First-principles data

BaTa5O8 (space group P4/m) was studied in r2SCAN meta-GGA, where its plasma frequency equals 2.42 eV, its rms Fermi velocity equals 4.77 ×10⁵ m/s, its resistivity times mean free path equals 41.6 ×10⁻¹⁶ Ω m², its lowest plasma frequency equals 2.12 eV, its highest plasma frequency equals 2.94 eV and its resistivity times mean free path along best axis equals 33.7 ×10⁻¹⁶ Ω m². CaAgAu4In2 (space group R-3m) was studied in r2SCAN meta-GGA, where its bulk modulus equals 59 GPa.